DFT results

When La migration by the vacancy mechanism in G-La2Si2O7 (space group P21/c) (charge: 3, path: the easiest that leads in all three directions) is calculated with r2SCAN on a learned potential's paths, the migration barrier E_m for 3D percolation is 2.71 eV. When a C–N defect pair (C_O–N_O) in monoclinic Ga2O3 is calculated with HSE06, the E_b for (C_O–N_O)^••• from C_O^••• + N_O^× (energy cost of separating the pair) is 2.87 eV and the E_b for (C_O–N_O)′ from C_O^× + N_O′ (energy cost of separating the pair) is 1.85 eV. When a C–vacancy defect pair (C_Ga–V_N) in GaN is calculated with r2SCAN (remark: C_Ga–v_N can rearrange into a lower defect), the relative energy of the most stable configuration found at 3.74 Å separation (q = +4, closest pair set to zero) is 2.06 eV and the relative energy of the most stable configuration found at 4.54 Å separation (q = +4, closest pair set to zero) is 1.87 eV. We ran r2SCAN on the MgBeSe2(110) surface (space group I-42d) (Se-terminated, with MgBe beneath) and found that its outward displacement of the outermost Se atoms relative to the slab centre is 0.08 angstrom.